DFT results

A surface Zn atom (bonded to 3 O, and to S of the adsorbate; level with the adsorbate-free surface's top heavy atom) beside intact adsorbed EtSH on bare wurtzite ZnO(10-10) (coverage 0.75 per nm²) was studied in r2SCAN+rVV10 (remark: at best metastable, as a reacted form is lower), where its shortest Zn-O bond distance equals 1.88 Å, its longest Zn–O bond length equals 1.98 Å and its Zn–S bond length to the adsorbate equals 2.39 Å.